First-principles data

ωB97M-V//r2SCAN+rVV10 run on amorphous SiO2 with 4.1 OH per nm², reaction [C5H9O2]* + HfCp(NMe2)3 → NMe2* + [C5H9O2]Hf(C5H5)(NMe2)2 (HfCp(NMe2)3 = (cyclopentadienyl)tris(dimethylamido)hafnium) at a full inhibitor layer of pivalic acid (bound by tBuCOOH + OH* → C5H9O2* + H2O; 2.8 per nm²), 1.45 nm² cell (remark: not checked against measurements; one patch of a glass that a learned potential made; the slab has a lower form) finished: E(adsorbed products) − E(separated reactants) = -1.39 eV, ΔEr for non-interacting reactants going to non-interacting products = -0.89 eV
rev-vdW-DF2 run on the reaction Ru(CH3)* → Ru* + CH3* on Ru(0001) (remark: this method puts whole depositions too far uphill) finished: ΔE_rxn (species adsorbed separately) = -0.09 eV
rev-vdW-DF2 run on dissociation of adsorbed CH3OH into adsorbed CH3O and H on F-precovered Mo(110) (7.1 F atoms per nm²), 1.12 nm² cell (remark: not checked against measurements) finished: ΔE_rxn (species adsorbed separately) = -1.09 eV
rev-vdW-DF2 run on the reaction Ir(CH3NC(CH3)NCH2)* → Ir* + CH3NC(CH3)NCH2* on Ir(111) (remark: this method puts whole depositions too far uphill) finished: ΔE_rxn (species adsorbed separately) = 0.13 eV